Y3AgAl3Ge2 (P31m), neutral Y-site vacancy (V_Y), 27 atoms per supercell, pure elements as reference
functional: PET-MAD-S 1.6 (machine-learned potential)
E_f: 2.52 eV

La3Ga4 (Immm)
functional: GGA-PBEsol
Debye temperature from elastic wave velocities: 232.3 K

Y2V2O7 (110) surface (C2/m), d_slab = 16.0 Å
functional: r2SCAN+D3(BJ)
net magnetic moment μ: 0.18 μ_B/atom

Ti4TaAl5 (P4/mmm), (110) surface, 7.9 Å film
functional: GGA-PBEsol
surface energy σ: 1.91 J m⁻²

Hf4Zr2S3 (P-1)
functional: N12
calculated bandgap energy: 0.00 eV

CdHgS2 (I-42d), neutral S-site vacancy (V_S), supercell of 32 atoms
functional: HSE
calculated largest eigenvalue gap in the neighborhood of the Fermi level: 1.851 eV
calculated HOMO-LUMO energy gap ΔEHL: 1.851 eV

Ba4Mg4As3PO2 (Amm2)
functional: GAM
volume per atom: 24.9 Å³ per atom

LaCr2Si2C (P4/mmm), Mn atom occupying a Cr lattice site (Mn_Cr), on 1 of 8 sublattice sites
functional: GGA-PBEsol
remark: doubtful
a: 3.963 angstrom
c: 5.381 angstrom
doped-site bond distance d_avg, averaged over the 2 nearest neighbours: 1.980 angstrom
volume change per atom: -0.230 %

Ca5RhPd4 (P4/mmm)
functional: HSE
calculated bandgap energy: 0.00 eV

Fe5Ge (11-20) surface (P-3m1), d_slab = 4.0 Å
functional: SOGGA
electronic density of states near the Fermi level (within about 0.2 eV): 1.130 states/eV per atom
spin polarisation near the Fermi level: -47.46 %
maximum local spin moment: 2.522 Bohr magnetons

Sr2AgGa (P21/m)
functional: HSE
electronic density of states near the Fermi level (within about 0.4 eV): 0.554 states/eV per atom

Sr2PtZn7 (P-4m2), neutral Xe interstitial, 30-atom cell
functional: r²SCAN
maximum host-atom displacement Δr_max: 0.803 angstrom

chalcopyrite copper gallium sulfide, Sn atom occupying a Cu lattice site (Sn_Cu), on 1 of 8 sublattice sites
functional: HSE
energy of substitution: 3.47 eV

ZrRu3C (Pm-3m), Mo atom occupying a Zr lattice site (Mo_Zr), on 1 of 8 sublattice sites
functional: SCAN
remark: doubtful: it includes the strain energy of another functional's geometry
energy of substitution: 3.25 eV

Rh3NiGa2 (P-3m1)
functional: HSE
remark: doubtful: it includes the strain energy of another functional's geometry
formation enthalpy: -0.79 eV/atom

Pt4Pd5Ge4 (101) surface (I4/m), d_slab = 11.1 Å
functional: r²SCAN
vacuum work function: 4.96 eV

TaCu, (101) thin film, thickness ≈ 10 Å, indexed as {221} in the underlying cubic cell, Ni substituted for the outermost Cu
functional: r²SCAN
calculated bandgap energy: 0.00 eV

Cd2HgTe3 (C2)
functional: r²SCAN
a: 8.051 angstrom
b-axis lattice constant: 4.537 angstrom
c: 10.55 angstrom

V3Ru2 (110) surface (P4/mmm), d_slab = 8.4 Å
functional: GGA-PBEsol
electronic density of states near the Fermi level (within about 0.2 eV): 1.094 states/eV per atom

Ca5PdAu4, (110) thin film, ca. 8 Å thick, outermost gold exchanged for silver
functional: GGA-PBEsol
vacuum work function: 3.06 eV

SrCo2N2 (I4/mcm), neutral Sr-site vacancy (V_Sr), supercell of 30 atoms
functional: HSE
calculated HOMO-LUMO energy gap ΔEHL: 0.000 eV

Mg2Zn4SeS4Te (Cm)
functional: r²SCAN
mass density: 3.965 g cm⁻³
mean NN distance: 2.400 angstrom
a: 20.75 angstrom
b-axis lattice constant: 4.006 angstrom
c: 6.890 angstrom
angle between the a and c axes of the conventional cell: 109.3 deg

CuCo2As2O8 (001) surface (P-1), d_slab = 6.2 Å
functional: r2SCAN+rVV10
IP: 6.56 eV

Fe2CoNi2 (R-3m), (10-11) surface, 8.5 Å film
functional: GGA-PBEsol
remark: doubtful: the cells may differ in a second way, such as a distortion that only some of them made, so their differences needn't come from the stated change
electronic density of states near the Fermi level (within about 0.2 eV): 1.073 states/eV per atom

Ba2PdPH (P2_1/m)
functional: mTASK
calculated minimum direct band gap: 1.355 eV

CrPd6Sn (P4/mmm)
functional: r²SCAN
a: 3.960 angstrom
c: 7.851 angstrom

Sr2Ir, (110) thin film, ca. 8 Å thick, outermost iridium exchanged for platinum
functional: HSE
vacuum work function: 2.70 eV

dicalcium aluminate (Fmmm), Zn atom occupying an Al lattice site (Zn_Al) (4-fold site), on 1 of 8 sublattice sites
functional: r²SCAN
a: 7.413 angstrom
b-axis lattice constant: 7.561 angstrom
c: 14.68 angstrom
doped-site bond distance d_avg, averaged over the 4 nearest neighbours: 1.964 angstrom
volume change per atom: 0.503 %

Ti2TaW2Mo4 (001) surface (C2/m), d_slab = 13.4 Å
functional: HSE
calculated bandgap energy: 0.00 eV

CaFeSbO5 (C2/c), Cd atom occupying a Fe lattice site (Cd_Fe), on 1 of 4 sublattice sites
functional: r2SCAN+rVV10
total spin magnetic moment of the cell: 6 Bohr magnetons
maximum local spin moment: 3.833 Bohr magnetons

Ti3Rh2Pd (110) surface (P4/mmm), d_slab = 6.1 Å
functional: HSE
electronic density of states near the Fermi level (within about 0.2 eV): 0.598 states/eV per atom

TiCuAl (11-20) surface (P-6m2), d_slab = 4.2 Å
functional: HSEsol
calculated bandgap energy: 0.00 eV